{"formula": "a-InGaZnO (In:Ga:Zn = 3:1:2)", "case": "O atom (bonded to 2 In, 1 Ga and 1 Zn; 3.45 Å from the defect) at an O vacancy holding one H (charge +1; as H on metal; the missing O was bonded to 3 In; nearest metals In at 2.0 Å, In at 2.3 Å, In at 2.5 Å, Zn at 3.6 Å and In at 3.7 Å)", "xc": "LAK on r2SCAN geometries", "remark": "such values missed their lab check; a learned potential made the glass", "C_Q (e²qQ/h) of ¹⁷O [MHz]": -3.92}
{"formula": "amorphous oxide of In and Zn in the atomic ratio 1:1", "case": "O atom (bonded to 3 In and 1 Zn; 3.29 Å from the defect) at interstitial H (charge -1; as H on metal; nearest metals Zn at 1.8 Å, In at 1.9 Å, Zn at 2.0 Å, Zn at 3.0 Å and In at 3.1 Å)", "xc": "r2SCAN meta-GGA", "remark": "such values missed their lab check; a learned potential made the glass; it may ionize in a larger cell; usually not the lowest form at this charge", "C_Q (e²qQ/h) of ¹⁷O [MHz]": -2.26, "EFG asymmetry parameter η": 0.30}
{"formula": "a-InGaZnO (In:Ga:Zn = 1:4:1)", "case": "O atom (bonded to 1 In and 3 Ga; 3.99 Å from the defect) at an O vacancy holding one H (charge +1; as H on metal; the missing O was bonded to 3 Ga; nearest metals Ga at 1.8 Å, Ga at 2.0 Å, Ga at 2.1 Å, Ga at 2.8 Å and Ga at 3.4 Å)", "xc": "LAK on r2SCAN geometries", "remark": "such values missed their lab check; a learned potential made the glass", "C_Q (e²qQ/h) of ¹⁷O [MHz]": 2.61}
{"formula": "a-InGaZnO (In:Ga:Zn = 3:1:1)", "case": "O atom (bonded to 3 In and 1 Ga at 1.87 to 2.22 Å), defect-free, quenched sample 3", "xc": "LAK on r2SCAN geometries", "remark": "such values missed their lab check; a learned potential made the glass; the sign means little, as η is near 1", "C_Q (e²qQ/h) of ¹⁷O [MHz]": 2.25}
{"formula": "amorphous Ga2O3", "case": "O atom (bonded to 3 Ga; 3.34 Å from the defect) at interstitial H (charge -1; as a hydroxyl; nearest metals Ga at 2.6 Å, Ga at 2.6 Å, Ga at 2.8 Å, Ga at 2.8 Å and Ga at 2.9 Å)", "xc": "LAK on r2SCAN geometries", "remark": "such values missed their lab check; a learned potential made the glass; metals trap two of the electrons, and in HSE06 such forms are almost never as stable as charge +1", "C_Q (e²qQ/h) of ¹⁷O [MHz]": 4.24}
{"formula": "amorphous InGaZnO4 of low density (4.75 g/cm³)", "case": "O atom (bonded to 2 In and 1 Zn; 2.61 Å from the defect) at interstitial H (charge -1; as a hydroxyl; nearest metals Zn at 2.4 Å, In at 2.5 Å, Zn at 2.5 Å, Zn at 2.9 Å and Ga at 3.1 Å)", "xc": "LAK on r2SCAN geometries", "remark": "such values missed their lab check; a learned potential made the glass; metals trap two of the electrons, and in HSE06 such forms are almost never as stable as charge +1", "C_Q (e²qQ/h) of ¹⁷O [MHz]": 5.92}
{"formula": "a-InGaZnO (In:Ga:Zn = 1:2:1)", "case": "O atom (bonded to 2 Ga and 1 Zn; 3.00 Å from the defect) at an O vacancy (charge +2; the missing O was bonded to 1 In, 1 Ga and 1 Zn; nearest metals Zn at 2.1 Å, Ga at 2.7 Å, In at 2.9 Å, Zn at 3.4 Å and Ga at 3.5 Å)", "xc": "HSE06 on r2SCAN geometries", "remark": "such values missed their lab check; a learned potential made the glass; includes a lasting rearrangement of the glass", "C_Q (e²qQ/h) of ¹⁷O [MHz]": -3.97}
{"formula": "amorphous In-Ga-Zn oxide (In:Ga:Zn = 4:1:1)", "case": "O atom (neighbours In at 2.03 Å (which has 4 O), In at 2.14 Å (4 O), In at 2.17 Å (6 O); 2.0 Å from the defect) at an O vacancy (charge +2; the missing O was bonded to 4 In; nearest metals In at 2.2 Å, In at 2.2 Å, In at 2.7 Å, In at 3.4 Å and In at 3.7 Å)", "xc": "HSE06 on r2SCAN geometries", "remark": "such values missed their lab check; a learned potential made the glass; includes a lasting rearrangement of the glass", "C_Q (e²qQ/h) of ¹⁷O [MHz]": 6.64, "EFG asymmetry parameter η": 0.12}
{"formula": "amorphous In-Ga-Zn oxide (In:Ga:Zn = 10:1:1)", "case": "O atom (bonded to 3 In and 1 Zn at 1.94 to 2.22 Å), defect-free, quenched sample 2", "xc": "r2SCAN with semicore states", "remark": "such values missed their lab check; a learned potential made the glass", "C_Q (e²qQ/h) of ¹⁷O [MHz]": -2.18}
{"formula": "a-InGaZnO (In:Ga:Zn = 4:2:3)", "case": "O atom (bonded to 4 In at 2.19 to 2.29 Å), defect-free, quenched sample 1", "xc": "r2SCAN meta-GGA", "remark": "such values missed their lab check; a learned potential made the glass", "C_Q (e²qQ/h) of ¹⁷O [MHz]": 1.87, "EFG asymmetry parameter η": 0.68}
{"formula": "amorphous oxide of In and Ga in the atomic ratio 3:1", "case": "O atom (bonded to 4 In at 2.10 to 2.45 Å), defect-free, quenched sample 4", "xc": "r2SCAN with semicore states", "remark": "such values missed their lab check; a learned potential made the glass", "C_Q (e²qQ/h) of ¹⁷O [MHz]": 4.55}
{"formula": "a-InGaZnO (In:Ga:Zn = 5:1:3)", "case": "O atom (bonded to 2 In and 2 Zn; 2.70 Å from the defect) at an O vacancy (charge +2; the missing O was bonded to 4 In; nearest metals In at 2.1 Å, In at 2.4 Å, In at 2.5 Å, In at 2.6 Å and Zn at 3.7 Å)", "xc": "LAK on r2SCAN geometries", "remark": "such values missed their lab check; a learned potential made the glass", "C_Q (e²qQ/h) of ¹⁷O [MHz]": -3.06}
{"formula": "amorphous oxide of In and Zn in the atomic ratio 1:2", "case": "O atom (bonded to 1 In and 3 Zn; 2.33 Å from the defect) at an O vacancy (charge +2; the missing O was bonded to 1 In and 3 Zn; nearest metals Zn at 2.0 Å, Zn at 2.2 Å, In at 2.4 Å, Zn at 2.7 Å and Zn at 3.3 Å)", "xc": "HSE06 on r2SCAN geometries", "remark": "such values missed their lab check; a learned potential made the glass; includes a lasting rearrangement of the glass", "C_Q (e²qQ/h) of ¹⁷O [MHz]": 1.90}
{"formula": "amorphous oxide of In and Zn in the atomic ratio 1:5", "case": "O atom (bonded to 4 Zn; 2.95 Å from the defect) at interstitial H (charge +1; as a hydroxyl; nearest metals Zn at 2.3 Å, Zn at 2.4 Å, Zn at 2.4 Å, Zn at 2.5 Å and Zn at 2.9 Å)", "xc": "r2SCAN meta-GGA", "remark": "such values missed their lab check; a learned potential made the glass; includes a lasting rearrangement of the glass", "C_Q (e²qQ/h) of ¹⁷O [MHz]": 2.55, "EFG asymmetry parameter η": 0.79}
{"formula": "amorphous oxide of In and Ga in the atomic ratio 1:5", "case": "O atom (bonded to 1 In and 2 Ga at 1.83 to 2.08 Å), defect-free, quenched sample 1", "xc": "LAK on r2SCAN geometries", "remark": "such values missed their lab check; a learned potential made the glass", "C_Q (e²qQ/h) of ¹⁷O [MHz]": 5.21}
{"formula": "a-InGaZnO (In:Ga:Zn = 1:1:2)", "case": "O atom (bonded to 1 In, 1 Ga and 1 Zn; 3.41 Å from the defect) at an O vacancy (charge 0; the missing O was bonded to 1 In and 2 Zn; nearest metals In at 1.8 Å, Zn at 1.8 Å, Zn at 2.2 Å, Zn at 2.8 Å and In at 3.4 Å)", "xc": "LAK on r2SCAN geometries", "remark": "such values missed their lab check; a learned potential made the glass", "C_Q (e²qQ/h) of ¹⁷O [MHz]": 3.34}
{"formula": "amorphous Ga-Zn oxide (Ga:Zn = 5:1)", "case": "O atom (bonded to 3 Ga; 2.08 Å from the defect) at interstitial H (charge -1; as a hydroxyl; nearest metals Ga at 2.6 Å, Zn at 2.7 Å, Ga at 3.1 Å, Ga at 3.2 Å and Ga at 3.3 Å)", "xc": "r2SCAN meta-GGA", "remark": "such values missed their lab check; a learned potential made the glass; metals trap two of the electrons, and in HSE06 such forms are almost never as stable as charge +1; includes a lasting rearrangement of the glass", "C_Q (e²qQ/h) of ¹⁷O [MHz]": 2.87, "EFG asymmetry parameter η": 0.39}
{"formula": "a-In₂O₃", "case": "O atom (bonded to 3 In; 3.16 Å from the defect) at an O vacancy (charge 0; the missing O was bonded to 3 In; nearest metals In at 1.8 Å, In at 1.8 Å, In at 2.5 Å, In at 3.4 Å and In at 3.7 Å)", "xc": "HSE06 on r2SCAN geometries", "remark": "such values missed their lab check; a learned potential made the glass", "C_Q (e²qQ/h) of ¹⁷O [MHz]": 6.06}
{"formula": "a-InGaZnO (In:Ga:Zn = 1:3:2)", "case": "O atom (neighbours Ga at 1.79 Å (which has 4 O), Zn at 1.87 Å (5 O), In at 2.12 Å (4 O); 3.97 Å from the defect) at an O vacancy holding one H (charge -1; as H on metal; the missing O was bonded to 1 In and 3 Ga; nearest metals Ga at 1.8 Å, Ga at 2.2 Å, In at 2.2 Å, Ga at 2.4 Å and Ga at 3.0 Å)", "xc": "HSE06 on r2SCAN geometries", "remark": "such values missed their lab check; a learned potential made the glass; metals trap two of the electrons, and in HSE06 such forms are almost never as stable as charge +1; includes a lasting rearrangement of the glass", "C_Q (e²qQ/h) of ¹⁷O [MHz]": 4.47, "EFG asymmetry parameter η": 0.28}
{"formula": "amorphous In-Ga-Zn oxide (In:Ga:Zn = 5:1:6)", "case": "O atom (bonded to 2 In and 2 Zn at 1.94 to 2.16 Å), defect-free, quenched sample 2", "xc": "LAK on r2SCAN geometries", "remark": "such values missed their lab check; a learned potential made the glass", "C_Q (e²qQ/h) of ¹⁷O [MHz]": -1.46}
{"formula": "a-InGaZnO (In:Ga:Zn = 2:1:3)", "case": "O atom (bonded to 1 In, 1 Ga and 2 Zn; 2.82 Å from the defect) at interstitial H (charge +1; as a hydroxyl; nearest metals Zn at 2.5 Å, Zn at 2.5 Å, In at 2.7 Å, Zn at 2.7 Å and In at 3.0 Å)", "xc": "r2SCAN meta-GGA", "remark": "such values missed their lab check; a learned potential made the glass; the sign means little, as η is near 1", "C_Q (e²qQ/h) of ¹⁷O [MHz]": -3.61, "EFG asymmetry parameter η": 0.96}
{"formula": "amorphous In-Zn oxide (In:Zn = 1:3)", "case": "O atom (bonded to 3 In and 1 Zn; 3.63 Å from the defect) at an O vacancy holding one H (charge +1; as H on metal; the missing O was bonded to 1 In and 3 Zn; nearest metals Zn at 2.0 Å, Zn at 2.0 Å, In at 2.4 Å, Zn at 2.4 Å and Zn at 3.2 Å)", "xc": "HSE06 on r2SCAN geometries", "remark": "such values missed their lab check; a learned potential made the glass", "C_Q (e²qQ/h) of ¹⁷O [MHz]": 3.25}
{"formula": "amorphous oxide of Ga and Zn in the atomic ratio 1:5", "case": "O atom (bonded to 2 Ga and 1 Zn; 2.53 Å from the defect) at an O vacancy (charge +2; the missing O was bonded to 1 Ga and 3 Zn; nearest metals Zn at 2.3 Å, Zn at 2.4 Å, Ga at 2.7 Å, Zn at 2.7 Å and Zn at 3.2 Å)", "xc": "HSE06 on r2SCAN geometries", "remark": "such values missed their lab check; a learned potential made the glass", "C_Q (e²qQ/h) of ¹⁷O [MHz]": 4.29}
{"formula": "amorphous oxide of In and Zn in the atomic ratio 5:1", "case": "O atom (bonded to 4 In; to 3 In without the defect; 2.70 Å from the defect) at an O vacancy (charge +2; the missing O was bonded to 4 In; nearest metals In at 2.1 Å, In at 2.2 Å, In at 2.4 Å, In at 2.8 Å and In at 3.6 Å)", "xc": "HSE06 on r2SCAN geometries", "remark": "such values missed their lab check; a learned potential made the glass", "C_Q (e²qQ/h) of ¹⁷O [MHz]": 4.21}
{"formula": "amorphous In-Ga oxide (In:Ga = 1:1)", "case": "O atom (bonded to 3 In and 1 Ga; 3.39 Å from the defect) at interstitial H (charge -1; as a hydroxyl; nearest metals Ga at 2.5 Å, In at 2.6 Å, Ga at 2.8 Å, In at 3.2 Å and In at 3.3 Å)", "xc": "r2SCAN meta-GGA", "remark": "such values missed their lab check; a learned potential made the glass; metals trap two of the electrons, and in HSE06 such forms are almost never as stable as charge +1", "C_Q (e²qQ/h) of ¹⁷O [MHz]": 2.18, "EFG asymmetry parameter η": 0.15}
{"formula": "a-InGaZnO (In:Ga:Zn = 2:2:1)", "case": "O atom (bonded to 1 In, 1 Ga and 1 Zn; 3.71 Å from the defect) at interstitial H (charge -1; as H on metal; nearest metals Zn at 1.6 Å, In at 2.1 Å, Ga at 2.7 Å, In at 2.8 Å and In at 3.3 Å)", "xc": "r2SCAN meta-GGA", "remark": "such values missed their lab check; a learned potential made the glass; usually not the lowest form at this charge; includes a lasting rearrangement of the glass", "C_Q (e²qQ/h) of ¹⁷O [MHz]": 6.18, "EFG asymmetry parameter η": 0.35}
{"formula": "amorphous In-Ga-Zn oxide (In:Ga:Zn = 2:1:1)", "case": "O atom (bonded to 3 In and 1 Ga; 2.94 Å from the defect) at an O vacancy (charge 0; the missing O was bonded to 2 In and 1 Ga; nearest metals In at 1.6 Å, In at 1.8 Å, In at 2.7 Å, Ga at 2.8 Å and Ga at 3.4 Å)", "xc": "LAK on r2SCAN geometries", "remark": "such values missed their lab check; a learned potential made the glass", "C_Q (e²qQ/h) of ¹⁷O [MHz]": 3.65}
{"formula": "a-InGaZnO (In:Ga:Zn = 2:1:2)", "case": "O atom (bonded to 2 In, 1 Ga and 1 Zn; 3.49 Å from the defect) at an O vacancy holding two H (charge +2; as one H on metal and a hydroxyl; the missing O was bonded to 3 In and 1 Ga; nearest metals Ga at 1.8 Å, In at 2.3 Å, In at 2.5 Å, In at 2.5 Å and Ga at 3.6 Å)", "xc": "r2SCAN meta-GGA", "remark": "such values missed their lab check; a learned potential made the glass", "C_Q (e²qQ/h) of ¹⁷O [MHz]": 4.06, "EFG asymmetry parameter η": 0.82}
{"formula": "amorphous oxide of Ga and Zn in the atomic ratio 1:2", "case": "O atom (bonded to 1 Ga and 2 Zn; 3.28 Å from the defect) at an O vacancy holding two H (charge 0; as two H on metals; the missing O was bonded to 2 Ga and 1 Zn; nearest metals Ga at 1.8 Å, Zn at 2.0 Å, Zn at 2.5 Å, Zn at 2.6 Å and Zn at 3.5 Å)", "xc": "r2SCAN meta-GGA", "remark": "such values missed their lab check; a learned potential made the glass; includes a lasting rearrangement of the glass", "C_Q (e²qQ/h) of ¹⁷O [MHz]": -4.18, "EFG asymmetry parameter η": 0.83}